First-principles data

Calculations on CaCo2F6 (space group P-31m) with r2SCAN+U shifted to the HSE06 gap yield a n<sub>∞</sub> of 1.49, an optical permittivity ε<sub>opt</sub> of 2.21, a 589 nm refractive index of 1.50, a double refraction at long wavelengths of 0.026, a refractive-index anisotropy at 589 nm of 0.027 and a V<sub>d</sub> of 77.